First-principles data

optB88-vdW//rev-vdW-DF2 run on TaCl adsorbed on the nitrogen-terminated (101̄1) face of epsilon-phase TaN (remark: the same calculation in rev-vdW-DF2 missed its lab check) finished: formation energy (against Ta(s), HCl(g) and H2(g)) = -1.51 eV
scalar-relativistic CCSD(T) run on isolated neutral P–Rb atom pair, lowest electronic state found, relative to the separated-atom limit (remark: not checked against measurements) finished: interaction energy (0.5 Å apart) = 1134.6 eV, interaction energy (0.6 Å apart) = 638.0 eV, interaction energy (0.7 Å apart) = 389.9 eV, interaction energy (0.8 Å apart) = 256.3 eV, interaction energy (0.9 Å apart) = 175.2 eV, interaction energy (1 Å apart) = 119.3 eV
r2SCAN+rVV10 on rev-vdW-DF2 geometries run on clean gold (111) surface, ordered monolayer of the thiol C12H26S (R-SH → RS* + ½ H2, R = dodecyl), areal density 4.58 nm⁻², 1-molecule supercell (remark: not checked against measurements; without the herringbone reconstruction) finished: work function of the uncoated surface = 5.25 eV
PBE0-D3(BJ)//ωB97X-D3(BJ) run on gas-phase proton-transfer reaction Al(C₂H₅)₃ + HCOOH → Al(C₂H₅)₂(HCOO) + C₂H₆ finished: reaction enthalpy at 298 K = -217.0 kJ/mol
GGA-PBEsol run on CaNiN (P4₂/mmc) (remark: not checked against measurements) finished: electron-phonon coupling constant λ = 0.0715, transport electron-phonon coupling constant λ_tr (along a) = 0.0707, transport electron-phonon coupling constant λ_tr (along c) = 0.101, logarithmic average phonon energy ω_log = 31.5 meV
HSE06 ΔSCF on r2SCAN+rVV10 geometries run on gaseous isopropoxodimethylindium (InMe2(OiPr)), C atom (bonded to 3 H and In; one of 2 alike), isolated molecular species (remark: its lab check passed, but lacked some of these elements) finished: core-level C 1s binding energy (from the vacuum level, calibrated to one measured line) = 289.79 eV, core-level C 1s binding-energy shift (relative to C bonded to 4 H in gaseous CH4) = -1.05 eV
HSE run on ZrO₂ in the polar orthorhombic phase (space group Pca2_1, No. 29) with uncompensated V_O on 4.69% of O sites, zero stress, Zr₃₂O₆₁ supercell, single domain, axis 1 ∥ long axis, axis 3 ∥ P (fluorite reference) (remark: not checked against measurements) finished: elastic constant C11 = 351 GPa, elastic constant C22 = 378 GPa, elastic constant C33 = 346 GPa, elastic constant C23 = 119 GPa, elastic constant C13 = 101 GPa, elastic constant C12 = 138 GPa
r2SCAN+rVV10 with PBEsol's Born charges and ε∞ run on rutile-type TiO₂ with 2 substitutional La on the Ti sublattice and 1 vacancy on the O sublattice per 8-formula-unit cell, single-domain (110) film at 0 K, biaxial strain of +2%, lowest-energy atomic arrangement found, space group P1, ideal rutile basis with a ≤ b, constant-strain values (remark: this method missed its lab check; the rutile cell is partly reconstructed; for one orientation of the dopants; undoped rutile TiO2 comes out much too soft) finished: permittivity between fields of ±1 MV/cm (normal to the film) = 14.0, polarization induced by 1 MV/cm (normal to the film) = 1.15 μC/cm², energy density stored at 1 MV/cm (normal to the film) = 0.58 J/cm³
rev-vdW-DF2 run on SiHI adsorbate on NbSi₂(101̄2), Si-terminated finished: shortest bond from adsorbate Si to surface Si = 2.46 Å, shortest bond from adsorbate Si to surface Nb = 2.56 Å, shortest bond from adsorbate H to surface Nb = 1.92 Å, Si-H bond length within the adsorbate = 1.74 Å, Si-I bond length within the adsorbate = 2.47 Å
transition-state theory with Eckart tunneling on ωB97M-V//ωB97X-D3(BJ) run on gas-phase oxidative addition of HI to Co(CO)₃ to form CoHI(CO)₃ (remark: this method missed its lab check on rates; overstated, as the saddle lies below the reactants; may be far slower at low pressure) finished: log10 of the rate constant in cm³ molecule⁻¹ s⁻¹ (100 °C, high-pressure limit) = -10.1, log10 of the rate constant in cm³ molecule⁻¹ s⁻¹ (200 °C, high-pressure limit) = -10.5, log10 of the rate constant in cm³ molecule⁻¹ s⁻¹ (300 °C, high-pressure limit) = -10.9, log10 of the rate constant in cm³ molecule⁻¹ s⁻¹ (400 °C, high-pressure limit) = -11.1
DD-PBE0 on HSE06 geometries run on ordered Hf₀.₅Zr₀.₅O₂ (Pc), V_O, polar orthorhombic phase, Hf and Zr in alternate (001) planes, charge -1, spin 1/2, on the O site with 2 Hf and 2 Zr at a mean 2.19 Å, about C1 symmetry, nucleus: Zr with 6 O at 2.10 to 2.26 Å, 3.33 Å from the atom with the most spin finished: net spin on the atom (in its Voronoi cell) = 0.201 electrons
LC-ωPBE-D3(BJ)/SMD//B3LYP-D4 run on the aqueous cleavage of the Ga-O bond of Ga(OH)F(H2O)-OGa(OH)2(H2O) (a cluster model of Ga2O3) by HF2⁻, 3 further explicit waters, etchant at 1 mol/L, a path on which the metal first binds the new group (remark: this method missed its lab check; the change with temperature is unreliable; the metal has fewer neighbors than in many solids, so may react far more easily than its film; the metal may hold too few waters; ωB97M-V's barriers on metals are below measured ones; forms with a further bridge, which can be much lower, were left out) finished: log10 of the Eyring rate per bond in s⁻¹ (80 °C, 1 mol/L of etchant) = 7.4
r2SCAN ΔSCF on r2SCAN+rVV10 geometries run on Ru(0001), with a quarter layer of O in hcp hollows (2×2), C atom (bonded to H, 2 C and Mg, and to Ru of the surface) of intact adsorbed MgCp2, coverage 0.99 per nm² (remark: its lab check passed, but had no case like this; partly dissociated, with a bond stretched by over 18%) finished: core-level C 1s binding energy (from the Fermi level, calibrated to one measured line) = 283.88 eV
ωB97M-V//ωB97X-D3(BJ) run on breakup of free Ni(CO)₃(N₂)⁺ into the CO⁺ fragment ion and its neutral partner Ni(CO)₂(N₂) (remark: not checked against measurements; far from the other functionals; the double hybrid and the other functionals disagree) finished: dissociation energy at 0 K = 7.78 eV
CCSD(T)//ωB97X-D3(BJ) run on gas-phase dissociative ionization e⁻ + In(OMe)2 → In(OMe) + OCH3⁺ (rearranged) + 2 e⁻ (remark: not checked against measurements) finished: thermochemical threshold energy at 0 K = 8.26 eV
ωB97M-V//r2SCAN+rVV10 run on GaAs (001) (beta2(2x4) reconstruction, otherwise clean), reaction H2(g) + Cl* → H* + HCl(g) (exchange with a surface group; the molecule's H atom bonds to the surface group's Cl atom, and the rest of the molecule stays on the surface) at a surface Ga atom at the trench's edge, co-adsorbed H on an adjacent As, slab supercell with 2.55 nm² surface area per side (remark: not checked against measurements) finished: adsorption energy before reaction (negative if bound) = -0.15 eV, reaction energy (from the separated reactants to the separated products) = 1.07 eV, reaction energy (from the separated reactants to the adsorbed products, before desorption) = 0.61 eV, desorption energy of the gaseous product = 0.45 eV